Compound & Space group & Case & Functional & Result \\
\hline
NbZr3O8 & I4/mmm, tetragonal & at 6 GPa & PET-OMAD-S (machine-learned potential) & cell volume per atom 10 Å^3/atom \\
Si3As4 & P31c, trigonal & -3.6% isotropic strain within the (0001) plane & GGA-PBEsol & average in-plane normal stress (+ tensile, − compressive) -3.670 GPa \\
MgDy2Ni2 & P4/mbm, tetragonal & - & GGA-PBE & formation energy from the elements -0.4 eV/atom \\
KScCuO3 & Imm2, orthorhombic & - & GGA-PBE & cell volume per atom 13 Å^3/atom \\
zinc-blende ZnS & F-43m & +1.5% biaxial strain in the (110) plane & Stillinger-Weber (force field) & E_strain 2.619 meV atom⁻¹; average in-plane normal stress (+ tensile, − compressive) 1.419 GPa \\
Sc3Ga2AlN6 & Cm & at 8 GPa & r²SCAN & longest center-to-vertex distance in the N coordination polyhedron 2.143 Å; relative volume variation -4.806 % \\
Y2HfTiO7 & C2/m, monoclinic & C2/m ordered phase, 100% dissimilar pairs & MACE-MPA-0 (machine-learned potential) & K_0 113 GPa \\
ordered AlTa0.5Nb0.5S4 & C2, monoclinic & -3% isotropic strain within the (001) plane & GGA-PBEsol & unit-cell parameter a 7.476 Å; length of lattice vector b 9.638 Å; c lattice constant 7.909 Å; mass density 3.405 g/cc; mean nearest-neighbour (NN) spacing 2.261 Å; shortest Nb–X distance (X in the first shell) 2.271 Å \\